Calculated properties

According to r²SCAN on HSE06 geometries, Li on Zn's site next to interstitial F in InGaZnO4 (P2/m) (Ga and Zn ordered in rows, charge +1, spin 3/2, about C1 symmetry, nucleus: Zn with 4 O at 1.94 to 1.98 Å, 4.22 Å from the atom with the most spin) (remark: the isotropic part lacks core polarization) has an a_iso(⁶⁷Zn) of -7.88 MHz and an axial component (A∥ − A_iso)/2 of the ⁶⁷Zn hyperfine tensor of 1.00 MHz.
At the r²SCAN on HSE06 geometries level, the Zn–Zn complex (Zn_Al–Zn_Al) in 2H-AlN (charge -1, spin 1/2, about Cs symmetry, nucleus: Zn with 4 N at 1.99 to 2.04 Å, part of the defect, 2.03 Å from the atom with the most spin) (remark: the isotropic part lacks core polarization) shows an a_iso(⁶⁷Zn) of -28.7 MHz and an axial component (A∥ − A_iso)/2 of the ⁶⁷Zn hyperfine tensor of 5.04 MHz.